FeRh2Sn (space group I4/mmm) | PBEsol+DMFT | largest lasting moment of a d shell in the paramagnet: 2.859 μB | largest instantaneous moment of a d shell: 2.990 μB
Sc₂AsSe (space group P6₃/mmc, No. 194), substitutional vanadium on the Sc site, 1 out of 16 | PBEsol+DMFT | largest lasting moment of a d shell in the paramagnet: 2.771 μB | largest instantaneous moment of a d shell: 3.035 μB
LiCu3MnS4 (space group P-43m), neutral Li-on-Mn antisite, 36-atom cell | PBEsol+DMFT | largest lasting moment of a d shell in the paramagnet: 2.292 μB | largest instantaneous moment of a d shell: 2.793 μB
SrFeRhAs₂ (space group I4̄m2, No. 119), substitutional Sn on the As site, 25% Sn-doped | PBEsol+DMFT | largest lasting moment of a d shell in the paramagnet: 0.642 μB | largest instantaneous moment of a d shell: 1.915 μB
MgB₄ (magnesium tetraboride) (space group Pnma, No. 62), substitutional Cr on the Mg site, 1 out of 8 | PBEsol+DMFT | largest lasting moment of a d shell in the paramagnet: 4.130 μB | largest instantaneous moment of a d shell: 4.246 μB
WTiO4, (110) film, about 7 Å thick ({100} on the underlying tetragonal axes) | PBEsol+DMFT | largest lasting moment of a d shell in the paramagnet: 0.101 μB | largest instantaneous moment of a d shell: 1.285 μB
Y₃MnAl₃Ge₂ (space group P6̄2m, No. 189) | PBEsol+DMFT (remark: not the ground state) | largest lasting moment of a d shell in the paramagnet: 2.313 μB | largest instantaneous moment of a d shell: 2.805 μB
gamma′-trinickel aluminide, substitutional Rh on the Al site, 1 out of 8 | PBEsol+DMFT | largest lasting moment of a d shell in the paramagnet: 0.236 μB | largest instantaneous moment of a d shell: 1.250 μB
Ni9Zn2Sb (space group P4/mmm) | PBEsol+DMFT | largest lasting moment of a d shell in the paramagnet: 0.285 μB | largest instantaneous moment of a d shell: 1.010 μB
Au (space group Im-3m), Co substituting for Au, 1 in 32 | PBEsol+DMFT | largest lasting moment of a d shell in the paramagnet: 1.869 μB | largest instantaneous moment of a d shell: 1.970 μB
Co₇Ge₃Si (space group P3m1, No. 156), substitutional Ni on the Co site (next to 6 Co, 2 Ge and 3 Si), 1 out of 21 | PBEsol+DMFT | largest lasting moment of a d shell in the paramagnet: 0.630 μB | largest instantaneous moment of a d shell: 1.535 μB
ordered FeNi₅As₀.₅P₀.₅ (space group I4/mmm, No. 139) | PBEsol+DMFT | largest lasting moment of a d shell in the paramagnet: 2.730 μB | largest instantaneous moment of a d shell: 2.893 μB
Cu₃SbSe₄ (space group I4̄2m, No. 121), substitutional Co on the Sb site, 1 out of 4 | PBEsol+DMFT | largest lasting moment of a d shell in the paramagnet: 1.333 μB | largest instantaneous moment of a d shell: 1.904 μB
Fe₅CoNi₄, thin (110)-oriented layer, t_film ≈ 8 Å, surface ∥ parent {310}_tet, Mn replacing the outermost Fe | PBEsol+DMFT | largest lasting moment of a d shell in the paramagnet: 3.966 μB | largest instantaneous moment of a d shell: 4.045 μB
RhCo₈ (space group I4/mmm, No. 139) | PBEsol+DMFT | largest lasting moment of a d shell in the paramagnet: 0.702 μB | largest instantaneous moment of a d shell: 1.614 μB | mass enhancement of the quasiparticles: 2.079
CoNi₂, thin (0001)-oriented layer, ~12 Å thick ({111} of the parent cubic lattice) | PBEsol+DMFT | largest lasting moment of a d shell in the paramagnet: 1.020 μB | largest instantaneous moment of a d shell: 1.668 μB | mass enhancement of the quasiparticles: 2.573
NiAl₂O₄ (nickel aluminate) (space group I4₁/amd, No. 141), substitutional Au on the Ni site, 1 out of 4 | PBEsol+DMFT | largest lasting moment of a d shell in the paramagnet: 1.941 μB | largest instantaneous moment of a d shell: 1.960 μB
TiCr2 (space group Fd-3m) | PBEsol+DMFT | largest lasting moment of a d shell in the paramagnet: 0.103 μB | largest instantaneous moment of a d shell: 1.990 μB
ordered W₀.₂₅Mo₀.₇₅Se₀.₇₅Te₁.₂₅ (space group P1, No. 1), neutral Se vacancy (site 3 of 3), 24-site supercell | PBEsol+DMFT | largest lasting moment of a d shell in the paramagnet: 0.066 μB | largest instantaneous moment of a d shell: 1.804 μB
AlB2-type vanadium diboride (space group P6/mmm, No. 191), substitutional S on the B site, 1 out of 16 | PBEsol+DMFT | largest lasting moment of a d shell in the paramagnet: 0.221 μB | largest instantaneous moment of a d shell: 1.817 μB
MgNi₂P₂ (space group I4/mmm, No. 139), substitutional Pt on the Ni site, 1 out of 10 | PBEsol+DMFT | largest lasting moment of a d shell in the paramagnet: 0.049 μB | largest instantaneous moment of a d shell: 0.955 μB
HfPtNi₄ (space group F4̄3m, No. 216) | PBEsol+DMFT | largest lasting moment of a d shell in the paramagnet: 0.149 μB | largest instantaneous moment of a d shell: 1.026 μB
Na₄TcO₅ (space group I4, No. 79) | PBEsol+DMFT | largest lasting moment of a d shell in the paramagnet: 0.845 μB | largest instantaneous moment of a d shell: 1.750 μB
ReMoVSe₅Te (space group Cm, No. 8) | PBEsol+DMFT | largest lasting moment of a d shell in the paramagnet: 0.000 μB | largest instantaneous moment of a d shell: 1.846 μB